We ran one-shot HSE06 on r2SCAN+rVV10 orbitals and geometries on a free-standing fluorite-type CeO2 (Fm-3m) nanosheet with (111) faces and 6 cation layers (unpassivated slab, 1×2 in-plane supercell, 1 Hf in place of Ce per 102 Å², dopants in the second cation plane) (remark: the same calculation in r2SCAN+rVV10 missed its lab check) and found that its segregation energy from the film's middle (negative if favorable) is -0.046 eV per Hf.
When a free-standing rutile (P42/mnm) GeO2(110) slab with 6 cation layers (unpassivated slab, 2×1 in-plane supercell, 1 Hf in place of Ge per 36 Å², dopants in the second cation plane) is calculated with r2SCAN on r2SCAN+rVV10 geometries (remark: the same calculation in r2SCAN+rVV10 missed its lab check), the segregation energy from the film's middle (negative if favorable) is -0.185 eV per Hf.